Computed values

1. ordered Li3Sb0.5As0.5 [P4/mmm], (1,1) superlattice: rMS-RPBEl computed VBM–CBM gap 0.98 eV
2. Ti2WCu [Fm-3m]: HSE06 computed VBM–CBM gap 0.00 eV
3. MgAg2SiTe4 [I-4]: EV93 computed VBM–CBM gap 1.30 eV
4. MgHgO2 [P63/mmc]: MS0 computed VBM–CBM gap 2.31 eV
5. orthorhombic barium silicide [Pnma], (010) plane strained biaxially by -1.6%: GW (G₀W₀@r²SCAN) computed VBM–CBM gap 1.35 eV; vs lab value: unstrained BaSi2 (Pnma): band gap = 1.3 eV
6. Zn6S5Te [Cm]: DD-RSH-CAM computed VBM–CBM gap 2.24 eV
7. CdGaAsSe [R3m], constrained to the CdInAsSe lattice: PBEsol computed VBM–CBM gap 0.00 eV
8. Zn3S2Te [I-4m2], -1.5% [001] uniaxial strain, lateral dimensions fixed: HSE06 computed VBM–CBM gap 2.28 eV
9. Ti2VPt [P4/mmm]: rev-vdW-DF2 computed VBM–CBM gap 0.00 eV
10. AlSn3Cu2 [Fmm2]: PBEsol computed VBM–CBM gap 0.00 eV
11. ZrV3C4 [Pmm2]: HSE06 computed VBM–CBM gap 0.00 eV
12. Zr3Sn [Cmcm], constrained to the Ti3Sn lattice: HSE06 computed VBM–CBM gap 0.00 eV; vs lab value: unstrained Zr3Sn (A15, Pm-3n): band gap = 0 eV (a metal, no gap)
13. MgSO4 [I-4]: HSE06 computed VBM–CBM gap 7.43 eV
14. Zr4RhCu [Cmmm], constrained to the Ti4RhCu lattice: HSE06 computed VBM–CBM gap 0.00 eV
15. dolomite-type BaB2SnO6: HISS+SOC computed VBM–CBM gap 6.77 eV
16. NaYAs2O7 [C2], under uniaxial strain of +1% in the [100] direction: HSE06 computed VBM–CBM gap 5.74 eV